Computed values

ZB AsIn, Gd-for-In substitution, neutral | DFT (r2SCAN) (remark: the host's gap nearly or wholly closes in this functional) | radial force constant kr between Gd and each of its 4 nearest As neighbours: 5.9 eV/Å²